First-principles data

## SrCa3Au2P2 (Cm)
PET-OMat-S (machine-learned potential) results
bulk elastic modulus: 34 GPa

## Ti2MoGe2Si4 (C222), Sn substituting for Ge, 1 in 8
DFT (PBEsol) results
DOS near EF (about ±0.4 eV): 0.335 states/eV per atom

## Ca1 Cu2 Ni3 (P6/mmm), Au(Ni), 1 in 18
r2SCAN+rVV10 results
DOS near EF (about ±0.4 eV): 0.844 states/eV per atom

## γ-H₄NBr, 2D sheet, 1 layer
DFT (LDA) results
me*: 0.63 m_0